Computed values

hydroxylated α-cristobalite SiO2(101) with 4.9 single silanols per nm², reaction O-Co(iPr-amd)* + HCOOH → O-Co(O2CH)* + HiPr-amd (co-reactant's ligand exchange; following O-H* + Co(iPr-amd)2 → O-Co(iPr-amd)* + HiPr-amd; the grafted Co is bonded to one O and one OH of the surface; iPr-amd = N,N'-diisopropylacetamidinato), 1.63 nm² cell; transition-state theory on r²SCAN+rVV10 (remark: this method missed its lab check on barriers; a lower path may exist; the products lie above the transition state; the reference surface isn't in its lowest form; the reference surface relaxed to a lower form); log10 of the rate constant of crossing the barrier in s⁻¹ (from the adsorbed state, 100 °C) 10.8; log10 of the rate constant of crossing the barrier in s⁻¹ (from the adsorbed state, 200 °C) 11.3; log10 of the rate constant of crossing the barrier in s⁻¹ (from the adsorbed state, 300 °C) 11.6; log10 of the rate constant of crossing the barrier in s⁻¹ (from the adsorbed state, 400 °C) 11.8